At the RPBE//r²SCAN+rVV10 level, a neutral Pb atom on Si's site in bare Si(001)(2×1) in a four-dimer periodic model (periodic surface cell, 1.18 nm²) (remark: r2SCAN+rVV10 missed its lab check) shows an E_seg(9→6), negative = favourable of -0.04 eV.
At the RPBE//r²SCAN+rVV10 level, a neutral In atom on Si's site in H-terminated Si(001)-(2×1) slab with both in-plane lattice constants changed by −3.0% (slab area 2.22 nm² per cell) (remark: r2SCAN+rVV10 missed its lab check) shows an E_seg (9th → 6th atomic layer), negative when favorable of -0.03 eV and a segregation energy from the ninth atomic layer to the top atomic layer, with that site's H gone to the gas as ½ H2 (negative if favourable) of -0.61 eV.